DFT results

| Compound | Symmetry | Case | Method | Result | measured |
|---|---|---|---|---|---|
| PbSeO<sub>3</sub> | P2<sub>1</sub>/m | (001) face, 6.4 Å thin film | HSE06@PBE | theoretical smallest direct gap 5.102 eV | bulk PbSeO3 (P21/m): band gap = 3.17 eV |
| LaCo<sub>2</sub>B<sub>2</sub> | I4/mmm | neutral antisite lanthanum on the cobalt sublattice (La<sub>Co</sub>), 25-atom supercell | PBEsol | mean outward shift of the defect site's first shell of neighbours 0.431 Å; largest shift of a host atom 0.446 Å | - |